DFT results

At the transition-state theory on r2SCAN+rVV10 (no better than guessing on published processes) level, the initial uptake of ZrCl4 after the inhibitor butanethiol (100 Pa; a layer with a one-molecule gap in each cell wherever it stays) on bare TiN(100) versus amorphous Si3N4 with 4.3 NH2 and 4.3 NH per nm² (precursor at 10 Pa) (remark: this method missed its lab check on sticking probabilities; first steps on ideal surfaces, not a film's selectivity; one patch of a glass that a learned potential made; the slab has a lower form; this approach missed its lab check on selectivity; uptake on Si3N4 may be too high; uptake on TiN(100) is rough) shows a log10 of the uptake rate on TiN(100) over that on Si3N4 at 150 °C of -14.3, a log10 of the uptake rate on TiN(100) over that on Si3N4 at 250 °C of -12.5 and a log10 of the uptake rate on TiN(100) over that on Si3N4 at 350 °C of -11.3.